DFT results

- LiFe2Rh3O8 (P4332, no. 212), temperature: 300, grain: 50: DFT-PBEsol (remark: without scattering by spins) lattice thermal conductivity along the most conductive direction at 300 K from the Boltzmann transport equation with PBEsol 17.38 W/m·K, average κL at 300 K without isotope scattering (PBEsol, phonon BTE) 17.40 W/m·K, lattice thermal conductivity along the a axis at 300 K from the Boltzmann transport equation with the PBEsol functional 17.38 W/m·K, κL along b at 300 K (BTE, PBEsol) 17.38 W/m·K, PBEsol phonon thermal conductivity in the c direction at 300 K from the Boltzmann transport equation 17.38 W/m·K
- CrIr2V3O12 (Imm2, no. 44), temperature: 300, grain: 50: Boltzmann equation in r²SCAN+U r2SCAN+U BTE mode-averaged phonon linewidth normalized by frequency at 300 K 0.76 %
- NaOCN (R3m), (11-20) surface: r²SCAN+rVV10 surface energy per unit area 0.3 J/m²
- Ba2PdCu (P63/mmc, no. 194): r²SCAN+rVV10 formation energy -0.3 eV atom⁻¹
- K2CuZnSb2 (11-23) surface (P-6m2, no. 187): r²SCAN+rVV10 surface energy per unit area 0.5 J/m²
- TiNbTe3 (Cm, no. 8): r²SCAN+rVV10 modulus of elasticity in shear 21 GPa, Young's modulus 54 GPa
- PbHfS3 (Cmcm, no. 63), wavelength: 589: DFT-HSE06 refractive index n at 589 nm from the HSE06 band structure 3.24, optical birefringence at a wavelength of 589 nm based on the HSE06 electronic structure 0.150
- GaZr3N2 (P63/mmc, no. 194): phonons alone in r²SCAN, at 300 K r2SCAN electron mean free path at 300 K, including any spin-orbit correction 3.3 nm, phonon contribution to the electrical resistivity at 300 K 67.59 uOhm cm